When ScInN2 [R-3m] (-0.8% biaxial strain in the (0001) plane) is calculated with PW91, the elastic strain energy is 2.050 meV/atom and the mean in-plane stress σ$_∥$ (positive = tensile) is -3.387 GPa.

We ran DFT (PBE) on In$_3$AlO$_6$ [R3, no. 146] (+1.6% biaxial strain in (0001), no Poisson relaxation) and found that its elastic strain energy is 7.743 meV/atom and its mean in-plane stress σ$_∥$ (positive = tensile) is 6.527 GPa.

When Ge3Si3N8 [R3] (+0.5% biaxial strain in the (0001) plane) is calculated with MACE-MPA-0 (machine-learned potential), the elastic strain energy is 0.810 meV/atom and the mean in-plane stress σ$_∥$ (positive = tensile) is 2.358 GPa.

When Bi$_3$SbTe$_6$ [R3m, no. 160] (-2.4% biaxial strain in (0001), no Poisson relaxation) is calculated with SevenNet-0+D3(BJ) (machine-learned potential), the elastic strain energy is 11.46 meV/atom and the mean in-plane stress σ$_∥$ (positive = tensile) is -2.493 GPa.

When GaInAsSb [Pmm2, no. 25] (biaxially strained by -1.5% in the (010) plane) is calculated with DFT (r2SCAN), the elastic strain energy is 4.738 meV/atom and the mean in-plane stress σ$_∥$ (positive = tensile) is -1.747 GPa.

We ran Stillinger-Weber (force field) on Cd2Zn6S7Se [Cm] (+1.5% biaxial strain in the (010) plane, other dimensions held) and found that its elastic strain energy is 5.203 meV/atom and its mean in-plane stress σ$_∥$ (positive = tensile) is 2.511 GPa.

When Al$_8$NiTiPt$_2$Co$_4$ [Imm2, no. 44] (biaxially strained by +2% in the (001) plane) is calculated with PET-MAD-S 1.6 (machine-learned potential), the elastic strain energy is 8.268 meV/atom and the mean in-plane stress σ$_∥$ (positive = tensile) is 4.876 GPa.

When VZrSi$_2$ [Pmn2$_1$, no. 31] (applied [001]–[010] shear of +1.8%) is calculated with PET-OMAD-S (machine-learned potential), the elastic strain energy is 1.900 meV/atom and the shearing stress (τ) is 2.226 GPa.

When PbSiAs$_2$ [R3m, no. 160] (biaxially strained by +1.5% in the (0001) plane) is calculated with MACE-MPA-0+D3(BJ) (machine-learned potential), the elastic strain energy is 1.581 meV/atom and the mean in-plane stress σ$_∥$ (positive = tensile) is 0.624 GPa.

When B1 silver monochloride (applied [001]–[110] shear of +1.5%) is calculated with GFN1-xTB (tight binding), the elastic strain energy is 0.033 meV/atom and the shearing stress (τ) is 0.043 GPa.

When a 2D form of SnZrS$_2$Se$_2$ (in-plane strain: -3%, biaxial) is calculated with PET-MAD-S 1.6 (machine-learned potential), the elastic strain energy is 19.19 meV/atom and the average in-plane stress (tensile positive) is -2.630 N/m.

When Sn$_2$CoMnO$_6$ [R3, no. 146] (+3% biaxial strain in (0001), no Poisson relaxation) is calculated with CHGNet 0.3.0 (machine-learned potential) (remark: not the ground state), the elastic strain energy is 17.76 meV/atom and the mean in-plane stress σ$_∥$ (positive = tensile) is 8.449 GPa.

We ran MACE-MPA-0 (machine-learned potential) on AlCd$_2$AgS$_4$ [Pmn2$_1$, no. 31] (biaxially strained by +3% in the (001) plane) and found that its elastic strain energy is 11.68 meV/atom and its mean in-plane stress σ$_∥$ (positive = tensile) is 2.508 GPa.

When Al$_3$AsSb$_2$ [P3m1, no. 156] (biaxially strained by -3% in the (11$\bar{2}$0) plane) is calculated with DFT-LDA, the elastic strain energy is 19.13 meV/atom and the mean in-plane stress σ$_∥$ (positive = tensile) is -3.941 GPa.

When Zr3N2O3 [Cmcm] (-0.5% uniaxial strain along [001]) is calculated with DFT (PBEsol), the elastic strain energy is 0.304 meV/atom and the uniaxial stress (+ tensile, − compressive) is -1.288 GPa.

When SnSiO$_4$ [P2$_1$, no. 4] (+1.2% [100] uniaxial strain) is calculated with DFT (r2SCAN), the elastic strain energy is 0.044 meV/atom and the uniaxial stress (+ tensile, − compressive) is 0.345 GPa.

When InGaP2 [P3m1] (-1.5% biaxial strain in the (0001) plane) is calculated with DFT (r2SCAN), the elastic strain energy is 5.507 meV/atom and the mean in-plane stress σ$_∥$ (positive = tensile) is -2.622 GPa.

We ran SevenNet-0+D3(BJ) (machine-learned potential) on AlSc$_5$N$_6$ [C2/m, no. 12] (+0.5% [100] uniaxial strain) and found that its elastic strain energy is 0.256 meV/atom and its uniaxial stress (+ tensile, − compressive) is 1.548 GPa.

When Ag$_2$AuPd [Pmm2, no. 25] (biaxially strained by -3% in the (001) plane) is calculated with PET-MAD-S 1.6 (machine-learned potential), the elastic strain energy is 16.21 meV/atom and the mean in-plane stress σ$_∥$ (positive = tensile) is -5.276 GPa.

When cubic perovskite caesium lead fluoride (biaxially strained by +1% in the (001) plane) is calculated with WC, the elastic strain energy is 1.537 meV/atom and the mean in-plane stress σ$_∥$ (positive = tensile) is 1.041 GPa.

We ran Stillinger-Weber (force field) on Hg$_2$SSe [P3m1, no. 156] (+1.5% [0001] uniaxial strain) and found that its elastic strain energy is 1.267 meV/atom and its uniaxial stress (+ tensile, − compressive) is 1.020 GPa.

When WMo3S4Se4 [P3m1] (-1% biaxial strain in the (0001) plane) is calculated with MACE-MPA-0+D3(BJ) (machine-learned potential), the elastic strain energy is 3.409 meV/atom and the mean in-plane stress σ$_∥$ (positive = tensile) is -2.957 GPa.

We ran MACE-MPA-0 (machine-learned potential) on cuprite (red copper oxide) (+4.5% [110] uniaxial strain) and found that its elastic strain energy is 1.708 meV/atom and its uniaxial stress (+ tensile, − compressive) is 0.878 GPa.

When NiPd$_3$Pt$_4$Si$_8$ [Pm, no. 6] (biaxially strained by +2% in the (001) plane) is calculated with MACE-MPA-0 (machine-learned potential), the elastic strain energy is 9.261 meV/atom and the mean in-plane stress σ$_∥$ (positive = tensile) is 4.898 GPa.